| Formula | Symmetry | Functional | Shear modulus μ [GPa] | Young's modulus E [GPa] | ν | ρ [g/cm3] | Bulk modulus (K) [GPa] | Universal anisotropy factor A_U |
|---|---|---|---|---|---|---|---|---|
| MoLaN2 | P4/mmm | DFT-r2SCAN | 119 | 296 | 0.24 | 7.58 | 170 | 0.92 |